Calculated properties

* Hf2Ti2VN5 (space group Imm2): DFT-r2SCAN (remark: doubtful: it includes the strain energy of another functional's geometry) ΔHf -1.76 eV atom⁻¹
* O4TiV (space group P-421m, tetragonal), Ta substituting for vanadium, 1/4 substitution: DFT-PBEsol average DOS within approximately ±0.4 eV of the Fermi level 0.350 states/eV per atom, spin polarisation near the Fermi level 85.54 %, total magnetization of the cell 3.998 Bohr magnetons, max. atomic spin moment ms 1.239 Bohr magnetons